crystal & space group & method & magnetization M [μB per atom] \\
\hline
VFeCoGa & F-43m & optB88-vdW+SOC & 0.25 \\